Computed values

- LiMgTi4N6 (Pmmm, No. 47): r2SCAN meta-GGA energy of formation -1.68 eV per atom
- MgZn3Se4 (I-42m, No. 121): r2SCAN meta-GGA energy of formation -0.99 eV per atom